With HSE06 hybrid DFT, we obtain for Ca4IrCu(001) [C2/c, monoclinic] (5.3-Å-thick slab) a work function φ of 2.55 eV.
Calculations on Sb replacing Sn (Sb(Sn)) in Sn2Ge5Si5 [P-4m2, tetragonal] (1-in-4 replacement) with r2SCAN meta-GGA yield a ΔE_sub of 0.78 eV.
With r2SCAN meta-GGA, we obtain for I replacing Te (I(Te)) (site 5 of 5) in Be3Zn3SeTe5 [P3m1, trigonal] (1-in-15 replacement) a unit cell dimension a of 4.100 Å, a length of lattice vector c of 20.52 Å, an average distance from the impurity site to the 4 nearest atoms of 2.789 Å and an atomic volume change ΔΩ/Ω0 of 1.010 %.
With r2SCAN meta-GGA, we obtain for the (11-20) surface of SrAl2H2 [P-3m1] (9.0 Å film) a theoretical band-gap energy of 0.00 eV.
Calculations on Co3Si(010) [Cmcm, orthorhombic] (7.3-Å-thick slab) with DFT (PBEsol) yield an average nearest-neighbor distance of 2.322 Å, a film thickness measured between the outermost atomic centers of 5.773 Å and a minimum interatomic distance of 2.291 Å.
With HSE06 hybrid DFT, we obtain for Ag2SiTe3 [Imm2, orthorhombic] a theoretical band-gap energy of 0.00 eV.
With r2SCAN meta-GGA, we obtain for Ni2ZrGe2 [P4/nmm, tetragonal] an average DOS within approximately ±0.2 eV of the Fermi level of 0.455 states/eV per atom.
With r2SCAN meta-GGA, we obtain for neutral C in an interstitial position (C(i)) in Nb13Au3 [Pmmm, orthorhombic] (Nb-rich limit, 32-atom supercell) (remark: doubtful) a formation enthalpy of 0.49 eV.
With WC, we obtain for L12 TiRh3 an average DOS within approximately ±0.4 eV of the Fermi level of 0.908 states/eV per atom.
Calculations on a neutral Se vacancy defect (Vac(Se)) (next to 3 W) in W3MoSe6Te2 [Imm2, orthorhombic] (24-atom supercell, referenced to the pure elements) with r²SCAN+rVV10 yield a formation enthalpy of 3.26 eV.
With DFT-LDA, we obtain for a neutral S vacancy (site 4 of 6) in a sheet of TiSnS3Se (36-atom cell) a net spin magnetisation per cell of 1.991 μ_B and a largest local spin magnetic moment μ_spin of 0.580 μ_B.
Calculations on PtBiS [P2_13, cubic] with DFT-LDA yield an average DOS within approximately ±0.4 eV of the Fermi level of 0.442 states/eV per atom.
With DFT (PBEsol), we obtain for Fe2Ir3Zn(110) [P4/mmm, tetragonal] (3.8-Å-thick slab) an average nearest-neighbor distance of 2.468 Å, a film thickness measured between the outermost atomic centers of 2.465 Å and a minimum interatomic distance of 2.435 Å.
Calculations on FeRh2Pt(100) [I-4m2, tetragonal] (3.8-Å-thick slab) with vdW-DF2 yield an average DOS within approximately ±0.2 eV of the Fermi level of 1.679 states/eV per atom, a degree of spin polarisation around EF of -5.75 % and a largest local spin magnetic moment μ_spin of 2.959 μ_B.
With HSE03, we obtain for SrAs2O6(10-11) [P6_3/mcm, hexagonal] (5.9-Å-thick slab) (remark: doubtful: it includes the strain energy of another functional's geometry) a specific surface energy of 0.76 J m⁻².
With HSE06 hybrid DFT, we obtain for a neutral O interstitial (O(i)) in BaRuPtO6 [P312, trigonal] (27 atoms per supercell) an average DOS within approximately ±0.4 eV of the Fermi level of 0.077 states/eV per atom, a degree of spin polarisation around EF of 78.76 %, a net spin magnetisation per cell of 6 μ_B and a largest local spin magnetic moment μ_spin of 1.636 μ_B.